{"compound": "Ga2TeSe", "space_group": "P3m1", "system": "neutral Ga monovacancy (site 4 of 8), 48-atom simulation cell, with respect to the elemental phases", "method": "rev-vdW-DF2", "remark": "doubtful: it includes the strain energy of another functional's geometry", "E_form [eV]": 1.38}
{"compound": "TiVO4 (0 1 0) surface", "space_group": "Pc", "system": "4.6 Å thick film", "method": "r2SCAN meta-GGA", "net magnetization [μB per atom]": 0.17}
{"compound": "MnCoNi2B2", "space_group": "Fmm2", "method": "MACE-MPA-0 (machine-learned potential)", "lowest q = 0 optical phonon frequency ν_opt (minus sign if imaginary) [cm-1]": 61.19}
{"compound": "Na3LiGa4S8", "space_group": "P-4", "method": "PET-MAD-S 1.6 (machine-learned potential)", "heat of formation [eV/atom]": -1.16}